{"compound": "Ga2Te5", "space_group": "#12", "method": "r²SCAN+rVV10", "average volume of gallium atoms by Bader partitioning [Å³]": 17.5, "average volume of tellurium atoms by Bader partitioning [Å³]": 37.8}
{"compound": "NbRhP", "space_group": "#189", "method": "r²SCAN", "ε′(633 nm)": 0.99, "imaginary permittivity ε″ at 633 nm": 28}